Computed values

r2SCAN with a full core hole predicts that an O atom (neighbours Ga at 1.83 Å (which has 4 O), Ga at 1.84 Å (4 O), Zn at 2.03 Å (4 O)) in a-InGaZnO₄ at a low density of 4.75 g/cm³ (defect-free, quenched sample 2, 1 eV broadening, energy scale calibrated to ZnO's measured peak) (remark: such values missed their lab check; a learned potential made the glass) has a X-ray absorption onset E_onset at the O K edge (0.25 Mb criterion) of 532.73 eV, an O K-edge absorption centroid position in the 528–548 eV window of 538.45 eV and an E_peak of the O K-edge absorption (single peak) of 535.2 eV.

rev-vdW-DF2 gives SiH₃F on Si-terminated Mo₅Si₃(110) a shortest adsorbate-to-substrate Si–Mo bond distance of 2.52 angstrom, a shortest adsorbate-to-substrate H–Mo bond distance of 1.77 angstrom, a F–Si bond distance in the adsorbate of 1.62 angstrom and a largest Si-H bond length inside the adsorbate of 1.73 angstrom.

r2SCAN + Boltzmann transport with a constant mean free path predicts that alpha-Al₃Y (r2SCAN structure) (remark: this method missed its lab check; so anisotropic that a polycrystal's value can lie far from the mean) has an ordinary low-field Hall coefficient R_H for B ∥ a at 295 K (negative for electrons) of 2.54 ×10⁻¹⁰ m³/C, a low-field ordinary R_H (295 K, H ∥ c) of 0.021 ×10⁻¹⁰ m³/C and a direction-averaged ordinary low-field Hall coefficient R_H at 295 K (negative for electrons) of 1.70 ×10⁻¹⁰ m³/C.

LDA gives ZrO₂ in the polar orthorhombic Pca2_1 structure with Y replacing 6.25% of the cations and O vacancies on 1.56% (compensating) and 3.12% (uncompensated) of the O sites (stress-free, one quasi-random Zr30Y2O61 cell, single domain, axis 1 the long one and 3 along the polarization as counted from fluorite) (remark: not checked against measurements) a piezoelectric stress constant e33 of -1.83 C/m2, a piezoelectric stress constant e31 of -0.62 C/m2, a piezoelectric stress constant e32 of -1.44 C/m2, a piezoelectric stress constant e15 of -0.05 C/m2 and a piezoelectric stress constant e24 of 0.77 C/m2.

ωB97X-D3(BJ) predicts that gaseous Me2S⁺ (doublet, cation of: dimethyl sulfide) has a r_min(C–H bond) of 1.089 angstrom, a length of the longest C–H bond of 1.095 angstrom and a bond length between C and S of 1.770 angstrom.

RPBE predicts that Ir_6 on clean TiC(100) (lowest form found, unreacted with the surface) (remark: the same calculation in r2SCAN+rVV10 missed its lab check; a larger cell may hold a lower, longer shape; rests on an intact structure that is metastable against reacting with the surface) has a dissociation energy for loss of one atom as an isolated adatom of 1.93 eV.

transition-state theory on RPBE//r2SCAN+rVV10 predicts that the reaction GeH3* → GeH2* + H* (decomposition of an adsorbed fragment; the group's H moves to a surface Si atom that is two bonds from its site, and its Ge atom bonds to a surface Si atom that is bonded to its site) at the two atoms of one dimer (Si-GeH3 and Si-H) on otherwise clean Si(001)-2×1 with an in-plane strain of +3.0% (2.51 nm² cell) (remark: r2SCAN+rVV10 missed its lab check on barriers; a bare dimer is flat rather than buckled in some state; on this stretched face a flat dimer may be lower; the path was followed in a higher electronic state) has a log10[k(400 °C)/s⁻¹] of 7.2, a log10[k(600 °C)/s⁻¹] of 8.3, a log10[k(800 °C)/s⁻¹] of 9.1 and a log10[k(1000 °C)/s⁻¹] of 9.6.

HSE06 predicts that interstitial H near the interface of pseudomorphic Si₀.₅Ge₀.₅ on Si(001) (7.4 Å into the Si0.5Ge0.5 from interface 1, bonded to 1 Ge + 1 Si at charge +1, bonded to 1 Si at charge -1) (remark: one site in one model; a metastable level; this method missed its lab check; includes rebonding) has a Franck–Condon (vertical) charge transition level, +1 → 0, above the Si₀.₅Ge₀.₅ valence band edge of 0.58 eV, a lattice relaxation energy following the vertical +1 → 0 transition of 0.06 eV and a ΔQ (+1/0) of 6.0 amu^½ Å.

HSE06 on r2SCAN+rVV10 geometries gives the AbA–BcB–CaC–BcB stacking configuration of 4-layer WS₂ (sites lettered from the bottom, anions in capitals) (remark: not checked against measurements) a computed bandgap energy of 1.7 eV.

r2SCAN+rVV10 predicts that a surface Mo atom (bonded to 2 O and 10 Mo, and to O of the adsorbate; 1.1 Å below the adsorbate-free surface's top heavy atom) beside reacted N2O (split into N2 (on Mo) and O (on Mo)) on Mo(110), with half a layer of O in threefold hollows (2×1) (coverage 0.89 per nm²) (remark: other products may be lower) has a shortest Mo–O bond of 2.04 angstrom, a longest Mo–O bond length of 2.06 angstrom, a shortest Mo-Mo bond distance of 2.66 angstrom, a length of the longest molybdenum–molybdenum bond of 3.18 angstrom and a surface–adsorbate Mo–O bond length of 2.04 angstrom.

scalar-relativistic LDA gives an isolated pair of neutral Na and I atoms (lowest electronic state found, relative to the separate atoms) (remark: not checked against measurements) an E_int at R = 0.2 Å of 10315.1 eV, an E_int at R = 0.25 Å of 6356.2 eV, an E_int at R = 0.3 Å of 4221.3 eV, an E_int at R = 0.35 Å of 2944.1 eV, an E_int at R = 0.4 Å of 2092.4 eV and an E_int at R = 0.45 Å of 1510.4 eV.

r²SCAN predicts that o-HfO₂ (Pca2₁, polar) ((101) film at -3% biaxial strain, uniform polarization reversal with oxygen crossing the cation planes, through Pbcm) (remark: the same calculation in r2SCAN+rVV10 missed its lab check; real films switch at far lower fields) has an intrinsic E_c from the steepest slope of the path (forward) of 15.7 MV/cm and an ideal coercive field from the steepest point of the switching energy profile, backward of 15.7 MV/cm.

rev-vdW-DF2 gives the reaction Rh(EtCp)(cod)* + O* → Rh(cyclo[CH2CH2CHCHCH2CHCHCH])(EtCp)* + OH* on Rh(111) (cod: 1,5-cyclooctadiene) a C-H bond length in the transition state (breaking bond) of 1.50 angstrom, a H–O distance in the transition state, forming bond of 1.13 angstrom, an abs(ν_imag) at the TS, rigid slab of 857 1/cm, a net Bader charge of the adsorbate at the transition state of -0.53 e and a ZPE correction to the forward barrier of -0.21 eV.

r²SCAN gives bulk ZnO (P63mc) in which niobium occupies 6.25% of the zinc positions (impurity density 2.6×10²¹ cm⁻³) (periodic array of neutral dopants, at the undoped r2SCAN lattice, no spin-orbit coupling) (remark: not checked against measurements) a Fermi energy measured from the bottom of the conduction band for rigid filling of the undoped host bands with as many electrons of 1.769 eV and a DOS at the Fermi level in the rigid-band approximation (undoped host, same electron density) of 3.3e+21 per eV per cm³.

r²SCAN predicts that an O atom (bonded to 1 Ga and 3 Zn; 2.60 Å from the defect) at interstitial H (charge -1; as H on metal; nearest metals Zn at 1.7 Å, Zn at 1.8 Å, Zn at 1.9 Å, Ga at 3.1 Å and Ga at 3.5 Å) in amorphous Ga-Zn-O with Ga:Zn = 2:1 (remark: such values missed their lab check; a learned potential made the glass; usually not the lowest form at this charge; includes a lasting rearrangement of the glass) has a ¹⁷O NMR quadrupolar coupling parameter C_Q of -3.55 MHz and a η_Q of 0.40.

r2SCAN+rVV10 gives a 180° ferroelectric domain wall lying in the (101̄0) plane of wurtzite Al₀.₉₁₇Y₀.₀₈₃N (the zigzag inversion boundary IDB*, one random arrangement of 216 sites) an a_single-domain of 3.163 angstrom and a cell length c (monodomain) of 5.032 angstrom.

rev-vdW-DF2//r2SCAN+rVV10 gives the reaction Mg (adatom) + Al (top layer) → Mg (top layer) + Al (adatom) (incorporation of an adatom) on clean (101̄0)-oriented AlN surface (1.23 nm² cell) (remark: not checked against measurements) an incorporation energy (negative if favorable) of 0.18 eV.

PBEsol gives pseudomorphic Ir on Cu(110) (remark: the same calculation in r2SCAN+rVV10 missed its lab check on wetting) a ΔE per atom for adding monolayer 1 from unstrained bulk metal (< 0 for wetting) of 1.12 eV, a ΔE per atom for adding monolayer 2 from unstrained bulk metal of 0.07 eV, a ΔE per atom for adding monolayer 3 from unstrained bulk metal of 0.52 eV, a first-monolayer wetting energy per unit area relative to the bulk metal (negative = wetting) of 2.00 J/m2, an energy released per atom on forming the first monolayer from free gas-phase atoms (positive if exothermic) of 7.25 eV and a burial energy per atom of the first monolayer, below the substrate's top layer of -0.65 eV.

scalar-relativistic LDA gives an isolated pair of neutral Sb and Te atoms (lowest electronic state found, classical scattering by the repulsive part of the potential, by centre-of-mass energy) (remark: not checked against measurements) a diffusion cross section at 100 eV of 5.72 Å², a diffusion cross section at 300 eV of 3.70 Å², a diffusion cross section at 1000 eV of 2.11 Å² and a diffusion cross section at 3000 eV of 1.13 Å².

PBEsol ΔSCF on r2SCAN+rVV10 geometries gives a surface Ru atom (bonded to 6 Al and 4 Ru, and to 2 O of the adsorbate; 0.1 Å above the adsorbate-free surface's top heavy atom) beside reacted O3 (split into 3 × O (on Al and Ru)) on clean RuAl(110) (coverage 1.00 per nm²) (remark: its lab check passed, but had no case like this; other products may be lower) a Ru 3d5/2 binding energy shift relative to the substrate peak of 0.77 eV.

HSE06 ΔSCF on r2SCAN+rVV10 geometries predicts that a surface Mg atom (bonded to 5 O, and to O of the adsorbate; 0.1 Å above the adsorbate-free surface's top heavy atom; one of 2 alike) beside adsorbed atomic O on clean MgO(100) (coverage 0.71 per nm²) has a Mg 2p3/2 binding energy shift relative to the substrate peak of 0.90 eV.

ωB97M-V/SMD//B3LYP-D4 with no outer waters gives the triply charged cation [Fe(CH₄N₂O)(H₂O)₅]³⁺ in water (octahedral, sextet, ligand bound by 1 carbonyl O; ligand, in any protonation state: urea) a Wiberg bond order from Fe to the ligand's carbonyl O of 0.44, a smallest Fe–O(water) Wiberg bond index (WBI) of 0.23 and a maximum Fe–OH₂ Wiberg bond index of 0.25.

PBEsol gives vacancy-compensated ZrO₂:Y (space group Pca21, 6.25 at.% Y on a cation basis, 1.56% of O sites empty, dopants filling neighboring cation planes ⊥ c in turn) (stress-free, Zr30Y2O63 cell) (remark: not checked against measurements) a computed bandgap energy (counting any defect levels) of 3.6 eV.

rev-vdW-DF2 gives an adsorbed layer of iodine atoms on the mixed Mo–N termination of beta-Mo₂N(001) (1.08 nm² cell) a work function Φ at 0.9 nm⁻² of 4.17 eV, a mean net charge per adsorbate from Bader analysis, coverage 0.9 per nm² of -0.41 e, a work function Φ at 1.9 nm⁻² of 4.15 eV, a mean net charge per adsorbate from Bader analysis, coverage 1.9 per nm² of -0.41 e, a work function Φ at 2.8 nm⁻² of 4.11 eV and a mean net charge per adsorbate from Bader analysis, coverage 2.8 per nm² of -0.41 e.

r²SCAN predicts that an O vacancy (charge +1; the missing O was bonded to 2 In and 2 Zn; nearest metals In at 2.0 Å, Zn at 2.0 Å, In at 2.5 Å, Zn at 2.7 Å and Zn at 3.1 Å) in amorphous In-Ga-Zn oxide (In:Ga:Zn = 5:1:6) (remark: not checked against measurements; a learned potential made the glass; it may ionize in a larger cell; this form is never the stable one in HSE06) has a standard deviation σ of the entire In, Ga and H hyperfine pattern in ESR of 304.6 mT, a standard deviation of the complete electron paramagnetic resonance line shape from hyperfine coupling to all indium, gallium and hydrogen nuclei but the single largest contributor of 64.9 mT and a spin PR (fraction of the ~160-atom supercell) of 0.092.

rev-vdW-DF2 predicts that dissociation of adsorbed CH₃N into adsorbed CH₂N and an adsorbed H atom on Si-terminated PtSi(011) (axes b < a < c) has a C-H bond length in the transition state (breaking bond) of 1.36 angstrom, an abs(ν_imag) at the TS, rigid slab of 694 1/cm, a net Bader charge of the adsorbate at the transition state of -1.13 e and a ZPE correction to the forward barrier of -0.18 eV.

HSE06 gives a substitutional zinc impurity at the germanium site in α-GeSe (with the pure elements as reservoirs) (remark: not checked against measurements) a formation energy (E_F = E_g/2) of -0.56 eV, a thermodynamically stable charge state at E_F = E_VBM + E_g/2 of 0.00 e, a formation energy (charge 0, Fermi level at VBM) of -0.56 eV and a formation energy (charge -2, Fermi level at VBM) of 1.90 eV.

HSE06 on r2SCAN+rVV10 geometries gives a free-standing rutile (P42/mnm) SnO₂(001) slab with 7 cation layers (bare) (remark: this method missed its lab check; the k-mesh can miss a band edge) an ionization energy from the bulk VBM averaged over both surfaces of 7.44 eV.

HSE06 on r2SCAN+rVV10 geometries gives sphalerite-type AlN with Mg and Si occupying 4.17% and 4.17% of the cation sublattice, respectively (stress-free, one quasi-random Al44Mg2Si2N48 cell) (remark: not checked against measurements) a highest occupied level relative to that of the wurtzite phase, aligned at the anions of 0.57 eV and a lowest unoccupied level relative to that of the wurtzite phase, aligned at the anions of -1.23 eV.

ωB97M-V//ωB97X-D3(BJ) gives the gas-phase dissociative electron attachment e⁻ + C6F12O → CF3CFC(O)CF(CF3)2⁻ + F (parent molecule: perfluoro(2-methyl-3-pentanone)) (remark: not checked against measurements) a thermochemical threshold E_th(0 K) of 1.15 eV.

r2SCAN+rVV10 with PBEsol's Born charges and ε∞ predicts that perovskite SrTiO₃:La,Al (1 La_Sr + 1 Al_Ti per 4 f.u.) (lowest arrangement found, (001) film at -3% biaxial strain, space group P2, pseudocubic axes a ≤ b, single domain at 0 K and fixed strain) (remark: this method missed its lab check; for one orientation of the dopants; omits the quantum motion that keeps real SrTiO3 non-polar) has an average static permittivity ⟨ε_s⟩ of 75.7, a static k value in the film thickness direction of 121, a static dielectric constant ε_0 in the a direction of 44.6, a static dielectric constant along b of 61.1 and a c-axis static κ of 121.

PBEsol (partly with r2SCAN force constants) + T-matrix and Boltzmann transport gives a substitutional zirconium impurity at the aluminum site in zinc-blende AlP (F4̄3m) (charge +1, no free-carrier scattering, 1e20 defects/cm³) (remark: the same calculation in r2SCAN missed its lab check on dopants that give free carriers; the defect's scattering is probably a little low; from a small supercell, whose images affect the defect strongly) a lattice contribution to thermal conductivity at 300 K including boundary scattering with L_b = 20 nm of 8.93 W/mK, a lattice contribution to thermal conductivity at 300 K including boundary scattering with L_b = 100 nm of 16.2 W/mK and a lattice contribution to thermal conductivity at 300 K including boundary scattering with L_b = 1000 nm of 24.6 W/mK.